Calculated properties

transition-state theory with Eckart tunneling on r2SCAN-D4//ωB97X-D3(BJ) gives AlH(CH3)2(g) + HN(CH3)2(g) → AlH(N(CH3)2)(CH3)(g) + CH4(g) (remark: the same calculation in ωB97M-V missed its lab check on rates) a log10 rate constant (cm3 molecule-1 s-1, 100 °C, high-P limit) of -13.7, a log10 rate constant (cm3 molecule-1 s-1, 200 °C, high-P limit) of -13.9, a log10 rate constant (cm3 molecule-1 s-1, 300 °C, high-P limit) of -13.9 and a log10 rate constant (cm3 molecule-1 s-1, 400 °C, high-P limit) of -13.9.